DFT results

When Ga₂AlAsTe₂S in Cm is calculated with HSE06 (remark: doubtful: it includes the strain energy of another functional's geometry), the energy of mixing ΔE_mix (reference states: Ga₂AlAsTe₃ and Ga₂AlAsS₃, both in space group Cm) is -15.64 meV atom⁻¹.